Crystal, Symmetry, System, Method, Theoretical band gap [eV]
RbAlAsH, P3m1, -, evGW@r2SCAN, 3.73
Ca2LaAgF8, I4/mmm, -, RS-DDH, 7.86
NaLiBe2P2, P-3m1, fixed NaLiBe2As2 cell, TASK, 2.72
GdSnN, P4/nmm, -, HSEsol, 0.00